Formula & Symmetry & Method & Remark & Formation energy [eV per atom] \\
\hline
Cs2Zn3N2S & P6/mmm & revPBE & doubtful: it includes the strain energy of another functional's geometry & -0.1 \\